First-principles data

| Compound | System | Method | Remark | Energy of the segregated solute minus that of the solute on a substitutional site in bulk CuAl<sub>2</sub> [eV] |
|---|---|---|---|---|
| manganese substituted for aluminum at the (101)[010] symmetrical tilt grain boundary in theta-CuAl<sub>2</sub> | on an Al site at a distance of 2.4 Å from the grain boundary plane, 1 solute atom per 0.92 nm² of boundary | DFT (r2SCAN) | not checked against measurements; a lower structure of the clean boundary exists | -0.11 |